According to HSE06, trigonal VSSe [P3m1, trigonal] has a theoretical band gap of 0.0 eV.
As measured, CsBr (Pm-3m) at ambient pressure has a band gap of 7.3 eV. At the PBE level, rock-salt CsBr [Fm-3m] (at 2 GPa) shows a theoretical band gap of 4.6 eV.